DFT results

α-lead tin fluoride (space group P4/nmm)
functional: PET-OMAD-S (machine-learned potential)
remark: doubtful: it includes the strain energy of another functional's geometry
energy relative to C2221 (form 1): -12.79 meV per atom